[r²SCAN] Cr3Fe3N2 (space group P321, no. 150), superlattice with 1/1 periodicity (remark: doubtful): atomic volume = 11.0 Å^3/atom
[SevenNet-l3i5 (machine-learned potential)] Ca2Mn2SbAsH2 (space group P2_1/m, no. 11), superlattice with 2/2 periodicity (remark: not the ground state): B0 = 27 GPa
[HSE06] GdH3 (space group P6_3/mmc, no. 194) (remark: doubtful: it includes the strain energy of another functional's geometry): enthalpy of formation = -0.64 eV atom⁻¹
[r2SCAN+D3(BJ)] TaNbPt2Se6Te2 (space group P3m1, no. 156), superlattice with 2/2 periodicity: enthalpy of formation = -0.55 eV atom⁻¹
[PBEsol+D3(BJ)] Ba2H2O2BrCl (space group P3m1, no. 156), superlattice with 2/2 periodicity: atomic volume = 21.3 Å^3/atom
[optPBE-vdW] CoVSe3 (space group P2_1/m, no. 11): enthalpy of formation = -0.51 eV atom⁻¹
[r²SCAN] CuAgAl2O4 (space group R-3m), 2 + 2 superlattice: average electron effective mass = 1.19 m0
[HSE06] In2Ga2P2AsSb (space group P-4), 2 + 2 superlattice: D_calc = 5.113 g/cm3, ⟨dNN⟩ = 2.492 Å, lattice parameter a = 5.879 Å, cell parameter along the c axis = 11.79 Å, mean interatomic distance between indium and its 4 nearest neighbouring atoms = 2.615 Å, mean interatomic distance between gallium and its 4 nearest neighbouring atoms = 2.491 Å